First-principles data

KGaPH [P3m1]
functional: PBEsol
energy of formation: -0.40 eV/atom

ZnGaSn [Fmmm]
functional: PBEsol
energy of formation: 0.07 eV/atom

CdPbBi2 [I-42d]
functional: LDA
energy of formation: 0.15 eV/atom

IrCoAl2 [Fm-3m]
functional: PBEsol
energy of formation: -0.78 eV/atom

Zn4BiTeSBr [I-4m2]
functional: r2SCAN
energy of formation: -0.27 eV/atom

Hf2AuC [R3m]
functional: PET-OMAD-S (machine-learned potential)
energy of formation: -0.77 eV/atom

CaIn2Se4 [Fd-3m]
functional: HSE06
energy of formation: -1.00 eV/atom

W2RuPt [Cmmm]
functional: r2SCAN
energy of formation: -0.11 eV/atom